[LDA+U] Cu₂ZnSiSe₂Te₂ (Fmm2), -2% strain applied along the [001] axis: computed band gap = 0.17 eV
[r2SCAN] BeZn2Se3 (P3m1): formation energy = -0.84 eV/atom
[HSE03] Rb₃YI₆ (R3̄): lowest optical phonon at the zone centre (negative if imaginary) = 27.53 cm⁻¹
[MACE-MPA-0 (machine-learned potential)] InGa₄P₂As₃ (I4̄m2): elastic constant C44 = 46.98 GPa, Poisson's ratio (Hill average) = 0.281, Vickers hardness (empirical estimate) = 5.210 GPa, longitudinal speed of sound in a polycrystal = 4.878 km/s, transverse speed of sound in a polycrystal = 2.691 km/s, elastic Debye temperature = 310.8 K
[MACE-MPA-0+D3(BJ) (machine-learned potential)] Be3Zn2Se5 (R3m): bulk modulus = 77 GPa
[PBEsol] MoNiAl₂ (Fm3̄m), +1% biaxial strain parallel to (001): resistivity at 300 K = 31.6 μΩ cm
[r2SCAN] Ga₄In (C2/m): bulk modulus = 47 GPa
[PBEsol] Mg₅Sc₃ (I4/mmm) (remark: without LO-TO splitting): highest zone-center phonon = 264 cm-1